First-principles data

r²SCAN gives La2Pd2In (#65) a plasma frequency of 3.50 eV, a rms Fermi velocity of 4.39 ×10⁵ m/s, a resistivity times mean free path of 19.7 ×10⁻¹⁶ Ω m², a lowest plasma frequency of 2.84 eV, a highest plasma frequency of 4.11 eV and a resistivity times mean free path along best axis of 15.7 ×10⁻¹⁶ Ω m².

r²SCAN predicts that Zr6CBi (#148) has a plasma frequency of 2.28 eV, a rms Fermi velocity of 3.25 ×10⁵ m/s, a resistivity times mean free path of 32.4 ×10⁻¹⁶ Ω m², a lowest plasma frequency of 2.17 eV, a highest plasma frequency of 2.48 eV and a resistivity times mean free path along best axis of 27.0 ×10⁻¹⁶ Ω m².

r²SCAN predicts that CuTi8N4 (#12) has a plasma frequency of 2.39 eV, a rms Fermi velocity of 2.28 ×10⁵ m/s, a resistivity times mean free path of 20.6 ×10⁻¹⁶ Ω m², a lowest plasma frequency of 1.64 eV, a highest plasma frequency of 3.38 eV and a resistivity times mean free path along best axis of 10.8 ×10⁻¹⁶ Ω m².

r²SCAN gives YAu4Sb (#216) a plasma frequency of 1.25 eV, a rms Fermi velocity of 3.07 ×10⁵ m/s and a resistivity times mean free path of 99.5 ×10⁻¹⁶ Ω m².

r²SCAN predicts that SrLaNi2Ge4 (#38) has a plasma frequency of 4.34 eV, a rms Fermi velocity of 5.75 ×10⁵ m/s, a resistivity times mean free path of 15.4 ×10⁻¹⁶ Ω m², a lowest plasma frequency of 3.09 eV, a highest plasma frequency of 5.07 eV and a resistivity times mean free path along best axis of 11.1 ×10⁻¹⁶ Ω m².

r²SCAN predicts that Mg2NiSn2 (#12) has a plasma frequency of 4.72 eV, a rms Fermi velocity of 6.89 ×10⁵ m/s, a resistivity times mean free path of 16.4 ×10⁻¹⁶ Ω m², a lowest plasma frequency of 3.50 eV, a highest plasma frequency of 5.42 eV and a resistivity times mean free path along best axis of 13.0 ×10⁻¹⁶ Ω m².

r²SCAN gives PrCrGe3 (#194) a plasma frequency of 2.13 eV, a rms Fermi velocity of 3.79 ×10⁵ m/s, a resistivity times mean free path of 44.7 ×10⁻¹⁶ Ω m², a lowest plasma frequency of 1.39 eV, a highest plasma frequency of 2.42 eV and a resistivity times mean free path along best axis of 34.8 ×10⁻¹⁶ Ω m².

r²SCAN gives Cu6Au2Zn (#12) a plasma frequency of 6.53 eV, a rms Fermi velocity of 9.08 ×10⁵ m/s, a resistivity times mean free path of 10.9 ×10⁻¹⁶ Ω m², a lowest plasma frequency of 6.10 eV, a highest plasma frequency of 7.20 eV and a resistivity times mean free path along best axis of 8.95 ×10⁻¹⁶ Ω m².